First-principles data

Crystal  Space group  Case  Theory  Result
LiBiF6 (lithium hexafluorobismuthate)  P312, no. 149  -  DFT (r2SCAN)  B0 29 GPa
MnAl (manganese aluminum)  Pm-3m, no. 221  -1.6% biaxial strain in the (110) plane  DFT (r2SCAN)  net spin moment 1.6 μB per atom
CuTaN2 (copper tantalum nitride)  P4/mmm, no. 123  -  TPSS  N(E) within ~0.2 eV of EF 0.402 states/eV per atom; Fermi velocity averaged over the Fermi surface 5.793 10⁵ m/s
Ag2CuSnS4  I-4, no. 82  -  hybrid DFT (HSE06)  N(E) within ~0.2 eV of EF 0.588 states/eV per atom